Calculated properties

| crystal | symmetry | functional | remark | highest Γ-point phonon frequency [cm^-1] |
|---|---|---|---|---|
| Hf1 Se8 W2 | P-3m1, trigonal | vdW-DF2 | without LO-TO splitting | 311 |